When interstitial O near the interface of GeO2 on Ge(001) (7.6 Å into the Ge from interface 1, bonded to 2 Ge at charge 0) is calculated with r2SCAN meta-GGA (remark: one site in one model; shallow levels aren't counted), the charge state stable for all Fermi levels in the Ge band gap is 0.00 e.